Computed values

1. copper thiophosphate [Pmn2₁]: DFT (r2SCAN) E_coh 3.72 eV per atom
2. Mn₁₅Si₂₆ [I-42d]: r2SCAN+rVV10 E_coh 4.59 eV per atom
3. boron carbide [Cm], based on the r2SCAN crystal structure: AFQMC E_coh 6.43 eV per atom; vs measured: B4C (R-3m): cohesive energy 3020 kJ/mol
4. Rh₃Sc [Pm-3m]: DFT (r2SCAN) E_coh 5.72 eV per atom
5. wolframite InTaO4 [P2/c]: r2SCAN+rVV10 E_coh 6.41 eV per atom
6. Sn₃Zr₅ [P6₃/mcm]: r2SCAN+rVV10 E_coh 5.71 eV per atom
7. cotunnite-type lead(II) bromide [Pnma]: r2SCAN+rVV10 E_coh 3.08 eV per atom; vs measured: cohesive energy 166.3 kcal/mol
8. cuprostibite (dicopper antimonide): r2SCAN+rVV10 E_coh 3.66 eV per atom
9. In₂Na₂SiS₆ [Cc]: DFT (r2SCAN) E_coh 3.69 eV per atom
10. B33 PtHf [Cmcm], based on the r2SCAN crystal structure: RPA E_coh 7.11 eV per atom
11. tungsten oxytetrachloride [I4]: DFT (r2SCAN) E_coh 4.06 eV per atom
12. magnesium niobate [Pbcn]: r2SCAN+rVV10 E_coh 6.64 eV per atom
13. Ba2B6O9(OH)4 [P21]: DFT (r2SCAN) E_coh 5.90 eV per atom
14. barite-type barium chromate: DFT (r2SCAN) E_coh 5.40 eV per atom
15. fcc copper: DFT (r2SCAN) E_coh 3.89 eV per atom; vs measured: cohesive energy 3.5 eV per atom (approximate value)
16. rock-salt RbI [Fm-3m]: DFT (r2SCAN) E_coh 2.72 eV per atom; vs measured: cohesive energy 2.71 eV per atom (NaCl structure)